First-principles data

Compound	Symmetry	Case	Functional	Mean atomic volume [Å^3/atom]
GeIBr	P3m1	3 + 3 superlattice	r2SCAN+rVV10	32.3
SrCu₂O₂	I4₁/amd	-	DFT (PBEsol)	14.3
Sc8FeRuCo2	P422	1 + 1 superlattice	HISS	18.9
Sc4RuCo	I422	-	HISS	19.2